Calculated properties

Ru at the coincidence interface of Ir(111) with Si-terminated 3C-SiC(111), one solute atom per 0.77 nm², matched at 4:3 surface cells, rotated by 30°, SiC strained by 1.9% and 1.9% by r2SCAN (remark: not checked against measurements; an idealized interface, with no sites tried inside the SiC) -> segregation energy from a substitutional site in bulk Ir (negative if bound) (most stable site) 0.00 eV
Si segregated to the coincidence interface between Ir(111) and TiN(001), 1 solute per 1.02 nm², 16:11 surface unit cell match, twist angle 4.3°, TiN strain 3.6% and 0.3% by r2SCAN (remark: not checked against measurements; an idealized interface, with no sites tried inside the TiN) -> segregation energy from a substitutional site in bulk Ir (negative if bound) (most stable site) -0.53 eV
Mo solute at the fcc Ir Σ5 (001) twist grain boundary, 1 solute atom per 0.74 nm² by PBEsol (remark: the same calculation in r2SCAN missed its lab check) -> segregation energy from a substitutional site in bulk Ir (negative if bound) (most stable site) -0.19 eV